Computed values

DFT-PBE gives TmFe12C6 (R-3m) a formation energy of 0.0 eV/atom.
PBE+D3(BJ) predicts that InB6N7 (Fmm2) has a formation energy of -0.8 eV/atom.
DFT-PBEsol predicts that MgSc2C2 (P-6m2) has a formation energy of 0.1 eV/atom.
DFT-PBE gives SrPbBi4O8 (Amm2) a formation energy of -1.3 eV/atom.
PBEsol+D3(BJ) gives InGa2Al3Sb6 (Cm) (remark: doubtful: it includes the strain energy of another functional's geometry) a formation energy of 0.0 eV/atom.
DFT-PBEsol gives BaBeS4 (P21/c) (remark: doubtful: it includes the strain energy of another functional's geometry) a formation energy of -0.8 eV/atom.
RPBE predicts that Zr6VTe2 (P-62m) has a formation energy of -0.4 eV/atom.
DFT-PBEsol predicts that LaNi2PbSi (I4mm) has a formation energy of -0.5 eV/atom.
DFT-PBE predicts that HfCo6Ge6 (P6/mmm) has a formation energy of -0.3 eV/atom.
SevenNet-l3i5 (machine-learned potential) predicts that TaSbS5 (I4mm) has a formation energy of -0.1 eV/atom.
DFT-PBEsol gives Ru2NiAg (R-3m) a formation energy of 0.4 eV/atom.
DFT-PBEsol gives LiGaGe-type lithium zinc antimonide a formation energy of -0.4 eV/atom.
DFT-PBEsol predicts that Sc2BiO4Cl (P4/mmm) has a formation energy of -2.5 eV/atom.
DFT-PBE predicts that ordered Hf0.75Zr0.25O2 (P-42m) has a formation energy of -3.5 eV/atom.
DFT-PBEsol predicts that VNb2TaO8 (Cmm2) has a formation energy of -2.7 eV/atom.
DFT-PBEsol gives In7P6As (R3m) a formation energy of -0.2 eV/atom.
DFT-PBEsol gives Ag2VNbO6 (Fm-3m) a formation energy of -1.7 eV/atom.
DFT-PBEsol gives LaCoMnSi2 (I-4m2) a formation energy of -0.7 eV/atom.
DFT-PBEsol predicts that ScPb2TaO6 (Pmm2) (Pmm2 atomic arrangement with 67% mixed pairs) has a formation energy of -2.4 eV/atom.
PBE+U gives EuGa2Al2O7 (C2/c) a formation energy of -3.0 eV/atom.
DFT-PBEsol predicts that HfTi2TaN4 (P3m1) (remark: doubtful: it includes the strain energy of another functional's geometry) has a formation energy of -2.0 eV/atom.
SCAN predicts that FePt2Ni (P2/m) (remark: doubtful: it includes the strain energy of another functional's geometry) has a formation energy of -0.3 eV/atom.
WC gives AsVO4 (Cmcm) (remark: doubtful: it includes the strain energy of another functional's geometry) a formation energy of -1.6 eV/atom.
DFT (r2SCAN) predicts that Pd2InSb (Pmma) (remark: doubtful: it includes the strain energy of another functional's geometry) has a formation energy of -0.4 eV/atom.
rev-vdW-DF2 gives GaBS2 (P-6m2) a formation energy of -0.5 eV/atom.
SCAN gives Al3AsSb2 (P3m1) (remark: doubtful: it includes the strain energy of another functional's geometry) a formation energy of -0.3 eV/atom.
DFT-PBE predicts that CaAl2ZrO6 (R32) has a formation energy of -3.0 eV/atom.
LAK predicts that Hf2NbCN2 (Imm2) (remark: doubtful: it includes the strain energy of another functional's geometry) has a formation energy of -1.4 eV/atom.
r²SCAN+D3(BJ) gives W3NbS4Te4 (Pm) a formation energy of -0.5 eV/atom.
DFT-PBE predicts that Li9Pb4 (P63/mmc) has a formation energy of -0.3 eV/atom.
PBE+SOC predicts that NaCsTe (P4/nmm) has a formation energy of -0.7 eV/atom.
DFT-PBE gives ordered HgTe0.5S0.5 (Imma) a formation energy of 0.0 eV/atom.